First-principles data

Crystal  Case  Theory  Remark  Activation barrier relative to the adsorbed reactant [eV]  Reverse barrier height, Eb,rev, from products at infinite separation on the surface [eV]
transfer of one oxygen atom from HCOOH* to the surface, leaving CHOH*, on Rh(111) initially covered with 1.3 Cp rings/nm²  1.57 nm² cell  optB88-vdW//rev-vdW-DF2  the same calculation in rev-vdW-DF2 missed its lab check on clean surfaces' barriers  0.94  0.77